Computed values

Q: What does r2SCAN meta-GGA give for TaOsIr<sub>2</sub> intermetallic (Cmcm)?
A: The B<sub>0</sub> is 352 GPa.

Task: estimate the r2SCAN meta-GGA result for Gd<sub>3</sub>Lu<sub>4</sub>ScH<sub>8</sub>O<sub>8</sub> (P1) (remark: the magnetic order is undecided).
Answer: net spin moment 0.29 μ_B/atom